Computed values

DFT-PBE predicts that Hf2ZrSnS8 (space group C2/m) has a mixing energy relative to HfSnS4 and HfZrS4 in the Imma structure of 17.27 meV/atom.